DFT results

1. α-cristobalite SiO₂(101) with a single-silanol density of 4.9 nm⁻², band of the bend of CH bonded to two C (mixed with the skeletal bend at C bonded to two C and Si; the 7th highest in wavenumber of 8 such; one mode per cell) at the reacting site after the step O-H* + SiPh(OMe)3 → O-SiPh(OMe)2* + MeOH, simulation cell of 1.6 nm²: r2SCAN+rVV10 (remark: such values missed their lab check in r2SCAN+rVV10; the product may have lower forms) harmonic wavenumber 758 cm-1